Relaxed structures from a DFT study of Al(C2H5)3 adsorbed on Al-terminated RuAl(100) precovered with 1.9 chd per nm²

They can include metastable forms and reference structures, such as a clean host or a free molecule. Learned potentials proposed many of the starting structures, and made any amorphous part.

A slab (Al73C24H39Ru54), relaxed in rev-vdW-DF2 with the first 72 atoms held:
190
Lattice="12.6974 0 0 0 12.6974 0 0 0 32.5" pbc="T T F"
Al 0 0 6
Al 4.233 0 6
Al 8.465 0 6
Al 2.116 2.116 6
Al 6.349 2.116 6
Al 10.581 2.116 6
Al 0 4.233 6
Al 4.233 4.233 6
Al 8.465 4.233 6
Al 2.116 6.349 6
Al 6.349 6.349 6
Al 10.581 6.349 6
Al 0 8.465 6
Al 4.233 8.465 6
Al 8.465 8.465 6
Al 2.116 10.581 6
Al 6.349 10.581 6
Al 10.581 10.581 6
Ru 2.116 0 7.496
Ru 6.349 0 7.496
Ru 10.581 0 7.496
Ru 0 2.116 7.496
Ru 4.233 2.116 7.496
Ru 8.465 2.116 7.496
Ru 2.116 4.233 7.496
Ru 6.349 4.233 7.496
Ru 10.581 4.233 7.496
Ru 0 6.349 7.496
Ru 4.233 6.349 7.496
Ru 8.465 6.349 7.496
Ru 2.116 8.465 7.496
Ru 6.349 8.465 7.496
Ru 10.581 8.465 7.496
Ru 0 10.581 7.496
Ru 4.233 10.581 7.496
Ru 8.465 10.581 7.496
Al 0 0 8.993
Al 4.233 0 8.993
Al 8.465 0 8.993
Al 2.116 2.116 8.993
Al 6.349 2.116 8.993
Al 10.581 2.116 8.993
Al 0 4.233 8.993
Al 4.233 4.233 8.993
Al 8.465 4.233 8.993
Al 2.116 6.349 8.993
Al 6.349 6.349 8.993
Al 10.581 6.349 8.993
Al 0 8.465 8.993
Al 4.233 8.465 8.993
Al 8.465 8.465 8.993
Al 2.116 10.581 8.993
Al 6.349 10.581 8.993
Al 10.581 10.581 8.993
Ru 2.116 0 10.489
Ru 6.349 0 10.489
Ru 10.581 0 10.489
Ru 0 2.116 10.489
Ru 4.233 2.116 10.489
Ru 8.465 2.116 10.489
Ru 2.116 4.233 10.489
Ru 6.349 4.233 10.489
Ru 10.581 4.233 10.489
Ru 0 6.349 10.489
Ru 4.233 6.349 10.489
Ru 8.465 6.349 10.489
Ru 2.116 8.465 10.489
Ru 6.349 8.465 10.489
Ru 10.581 8.465 10.489
Ru 0 10.581 10.489
Ru 4.233 10.581 10.489
Ru 8.465 10.581 10.489
Al 4.224 8.468 11.947
Al 12.696 0.011 11.976
Al 2.101 2.113 11.963
Al 6.343 2.116 11.964
Al 10.6 2.118 11.963
Al 4.247 4.231 11.958
Al 8.454 4.244 11.977
Al 12.695 4.23 11.975
Al 2.114 6.344 11.957
Al 6.36 6.34 11.973
Al 10.575 6.351 11.97
Al 8.485 8.461 11.989
Al 12.687 8.456 11.97
Al 2.135 10.586 11.963
Al 6.346 10.584 11.973
Al 10.562 10.581 11.959
Al 4.239 12.694 11.965
Al 8.466 12.695 11.978
Ru 10.587 0.021 13.513
Ru 4.227 2.119 13.5
Ru 8.475 2.123 13.459
Ru 2.121 4.228 13.521
Ru 10.554 4.222 13.502
Ru 4.262 6.341 13.501
Ru 2.086 8.474 13.493
Ru 6.359 8.463 13.461
Ru 10.599 8.463 13.537
Ru 0.008 10.581 13.456
Ru 4.251 10.582 13.53
Ru 8.426 10.615 13.532
Ru 2.094 12.684 13.524
Ru 12.685 2.074 13.585
Ru 6.38 4.276 13.582
Ru 8.437 6.317 13.561
Ru 0.004 6.388 13.558
Ru 6.381 12.647 13.558
Al 6.367 2.11 14.716
Al 12.674 4.236 14.741
Al 4.227 8.466 14.707
Al 10.566 10.597 14.708
Al 2.114 2.095 14.78
Al 4.252 4.237 14.772
Al 10.56 6.34 14.765
Al 2.146 6.37 14.751
Al 8.456 8.48 14.843
Al 2.11 10.566 14.847
Al 4.239 12.693 14.753
Al 10.546 2.118 14.868
Al 8.487 0.078 15
Al 8.465 4.157 15.042
Al 6.35 6.446 15.024
Al 0.001 8.564 15.031
Al 12.679 12.59 15.009
Al 6.349 10.486 15.051
H 6.554 1.53 16.663
H 4.427 7.969 16.673
H 10.8 11.047 16.711
C 0.382 9.001 17.035
C 8.575 0.722 17.056
C 9.955 2.823 17.124
C 8.76 3.697 17.063
C 6.407 7.062 17.082
C 7.864 9.105 17.108
C 1.555 9.918 17.088
C 6.686 10.016 17.057
C 0.091 11.957 17.075
C 9.845 1.446 17.166
C 7.702 7.735 17.191
C 1.389 11.288 17.169
H 10.754 0.864 17.327
H 10.944 3.266 17.29
H 2.555 9.51 17.269
H 8.863 9.519 17.283
H 2.275 11.912 17.333
H 8.588 7.111 17.35
C 7.348 1.554 17.463
H 8.999 4.672 17.527
C 5.21 7.939 17.487
H 0.673 8.023 17.462
H 6.964 10.986 17.508
C 11.603 11.069 17.504
H 0.119 0.21 17.634
H 6.421 6.104 17.627
H 8.631 12.471 17.616
H 6.677 3.595 17.751
H 11.039 9.001 17.839
H 4.639 10.003 17.85
C 7.615 3.022 17.851
C 5.551 9.383 17.89
C 11.952 9.62 17.886
H 6.816 1.054 18.293
H 4.646 7.453 18.302
H 11.067 11.54 18.346
H 7.88 3.041 18.925
H 12.271 9.623 18.945
H 5.865 9.365 18.951
H 1.219 11.384 20.034
H 3.743 11.468 20.31
H 6.602 11.249 20.935
H 3.101 10.005 21.001
C 1.68 11.656 20.997
H 1.663 0.058 21.064
C 3.108 11.104 21.141
H 6.209 9.603 21.439
C 6.665 10.546 21.781
H 1.017 11.283 21.793
H 7.733 10.343 21.956
Al 4.03 11.485 22.852
C 5.959 11.097 23.031
H 6.465 12.019 23.376
H 6.088 10.394 23.877
H 2.46 0.43 23.993
C 3.022 12.251 24.366
H 2.23 11.529 24.645
H 4.604 0.696 25.371
C 3.839 12.638 25.609
H 4.371 11.773 26.031
H 3.212 0.359 26.412
